Computed values

crystal, case, method, remark, lattice thermal conductivity at 200 K [W/(m K)], lattice thermal conductivity at 400 K [W/(m K)], lattice thermal conductivity at 600 K [W/(m K)]
cubic diamond (C), "point defect Na_C, charge state 0, 3 unpaired spins, defect concentration 1e20 cm⁻³", HSE06 (partly with r2SCAN force constants) + T-matrix and Boltzmann transport, "the same calculation in r2SCAN missed its lab check; leaves out scattering by the defect's spin or reorientation; from a small supercell, whose images affect the defect strongly; rough, as an atom is too loosely held to be harmonic", 678, 544, 467